DFT results

1. atomic H adsorbed on Ni-terminated δ-Ni2Si(100) (axes b < a < c) precovered with 5.7 SiCl per nm², 1.05 nm² cell: rev-vdW-DF2 closest H(ads)–Ni(surf) contact 1.63 Å